First-principles data

MS-PBEl predicts that K2TlAsI6 [#146] has a conduction-band effective mass of 0.36 m_0.

DFT-HSE06 predicts that KTlAu4Nb2S8 [Pm] (remark: doubtful) has a conduction-band effective mass of 0.70 m_0.